## a-SiO₂ (4.1 OH/nm²), Zr atom (in C4H12N2Zr; bonded to 2 N, and to 2 O of the surface) of the adsorbed product of the step O-H* + O-Zr(NMe2)3* → (O)2Zr(NMe2)2* + HNMe2 (earlier: Zr(NMe2)4 binds at O-H and loses NMe2 as HNMe2), surface concentration Γ = 0.69 nm⁻²
r²SCAN on r²SCAN+rVV10 geometries results
remark: one small patch, and a learned potential made the glass; the surface is metastable, as it has a lower form; the product may have lower forms
ground-state Bader charge of Zr: 2.44 e
atoms-in-molecules (AIM) charge on Zr with the core vacancy present and its charge counted: 2.41 e
extra electrons in the adsorbate's Bader volumes with the core hole relative to the ground state (overestimate of charge transfer): 0.31

## loss of one I atom from adsorbed SiIN(CH₃)₂ to the surface, forming SiN(CH₃)₂* and I*, on Si-terminated WSi₂(112) in the tetragonal phase
harmonic transition-state theory on RPBE//rev-vdW-DF2 results
log10 of the forward rate coefficient in s⁻¹ at 200 °C: 11.7
log10 of the forward rate coefficient in s⁻¹ at 300 °C: 11.8
log10 of the forward rate coefficient in s⁻¹ at 400 °C: 11.9
log10 of the reverse rate coefficient in s⁻¹ per surface site at 300 °C, for unit coverages of the reacting species: 8.7